Calculated properties

Crystal; Space group; System; Functional; Electron affinity [eV]
cesium rubidium iodide (Cs3Rb2I5); C2/m, no. 12; (100) face, 15.3 Å thick film; DFT (r2SCAN); 1.49